crystal	space group	case	functional	remark	result
intermetallic Hf2ZrPt3Al3	Amm2, #38	-	HSE06 hybrid DFT	doubtful: it includes the strain energy of another functional's geometry	energy of formation -1.19 eV per atom
3R beta-CuCNS	R3m, #160	point defect Pt_{Cu}, site fraction 1/8	MS-PBEl	doubtful: a missing or small moment may come from starting with too little spin, or none	computed gap between filled and empty levels 0.000 eV
intermetallic TiAu2Cu(110) surface	P4/mmm, #123	t_film = 6.3 Å	HSE06 hybrid DFT	-	computed band gap 0.00 eV
intermetallic NbCo4Cu	F-43m, #216	-	HSE06 hybrid DFT	-	density of states within about 0.4 eV of the Fermi level 0.551 states/eV per atom; spin polarisation near the Fermi level -40.77 %; largest spin moment on one atom 2.013 μB
AgCrO3F	C2/m, #12	point defect N_{O} (1-fold site), N doping level: 16.7%	r2SCAN+D3(BJ)	-	net spin moment of the cell 1 μB; largest spin moment on one atom 0.357 μB
titanium niobium aluminum carbide Ti3Nb2Al2C3	R3m, #160	point defect V_{C}^{0} (site 3 of 3), cell size N_atoms = 40	r2SCAN meta-GGA	-	mean outward shift of the defect site's first shell of neighbours 0.046 Å; largest shift of a host atom 0.065 Å
titanium ruthenium silicide TiRu4Si3	Pmmm, #47	-	DFT (PBEsol)	-	shear modulus (Hill average) 117.3 GPa; Young's modulus (Hill average) 307.0 GPa; Poisson's ratio (Hill average) 0.308; longitudinal speed of sound in a polycrystal 6.955 km/s; transverse speed of sound in a polycrystal 3.661 km/s; elastic Debye temperature 522.1 K
ordered MgIn0.5Ga0.5	P4/mmm, #123	point defect Zn_{In}, Zn doping level: 25%	v2-sregTM	-	density of states within about 0.4 eV of the Fermi level 0.342 states/eV per atom
intermetallic Mn2Fe3	P4/mmm, #123	-	r2SCAN meta-GGA	doubtful: the cells may be in different spin or electronic states, so their differences needn't come from the stated change	lattice constant a 2.534 Å; lattice constant c 19.45 Å
intermetallic IrNiCu4(101) surface	P4/mmm, #123	t_film = 10.1 Å	DFT-LDA	-	computed band gap 0.00 eV
intermetallic NiPt(001) surface	I41/amd, #141	t_film = 5.7 Å	DFT (PBEsol)	doubtful	magnetocrystalline anisotropy (positive for an easy axis) -1.629 meV/atom; magnetocrystalline anisotropy per area of the film (positive for an easy axis) -11.52 mJ/m²
FeCo3Si4	R3	neutral Co-on-Si antisite (next to 5 Co, 2 Fe and 6 Si), 32-atom cell, from the pure elements	DFT (PBEsol)	-	defect formation energy 2.10 eV
Mg2YCu9	C2/m	neutral Mg vacancy, 36-atom cell, from the pure elements	r2SCAN meta-GGA	-	defect formation energy 1.88 eV
intermetallic VRh2	-	(100) film, roughly 10 Å in thickness, outermost Rh sites occupied by Ni	r2SCAN meta-GGA	-	density of states within about 0.2 eV of the Fermi level 1.018 states/eV per atom
Nb2CN	Cmc21, #36	point defect As_{N}, site fraction 1/8	r2SCAN+SOC	-	density of states within about 0.4 eV of the Fermi level 0.518 states/eV per atom
intermetallic CoAuIn3	P3m1, #156	-	r2SCAN meta-GGA	doubtful: the average over energy may be far from the value at the Fermi level itself, and can even change the other way	density of states within about 0.4 eV of the Fermi level 0.378 states/eV per atom
barium yttrium gold oxide Ba2YAuO6	Fm-3m, #225	point defect Y_{Au}^{0}, 40-atom cell, chemical potentials of the pure elements	HSE06 hybrid DFT	doubtful: it includes the strain energy of another functional's geometry	defect formation energy -4.60 eV
UCdO4	Cmmm	neutral U vacancy, 24-atom cell	HSE06 hybrid DFT	doubtful: the moment doesn't fit the electron count, so bands are partly filled on this k-mesh	computed widest gap near the Fermi level 1.046 eV; computed gap between filled and empty levels 0.000 eV; net spin moment of the cell 2.75 μB; largest spin moment on one atom 0.752 μB
HfNbIn	I4mm	neutral In vacancy, 27-atom cell	r2SCAN meta-GGA	-	mean outward shift of the defect site's first shell of neighbours -0.053 Å; largest shift of a host atom 0.338 Å
Zr5Se7O	R3m	-	MVS	-	density of states within about 0.4 eV of the Fermi level 0.313 states/eV per atom
intermetallic La2RhPtZn4	Amm2, #38	point defect V_{La}^{0} (13-fold site), cell size N_atoms = 32	r2SCAN meta-GGA	-	mean outward shift of the defect site's first shell of neighbours -0.113 Å; largest shift of a host atom 0.350 Å
scandium hafnium nitride Sc5HfN6	C2/m, #12	(010) face, t_film = 14.2 Å	r2SCAN meta-GGA	-	work function 2.10 eV
B-type Sc2O3	C2/m	Cr substituting for Sc (site 3 of 3), 1 in 12	r2SCAN+rVV10	-	net spin moment of the cell 3 μB; largest spin moment on one atom 2.540 μB
ordered Mg0.5Cd0.5S0.5Se0.5(010) surface	Cm, #8	t_film = 6.3 Å	r2SCAN meta-GGA	-	computed band gap 2.82 eV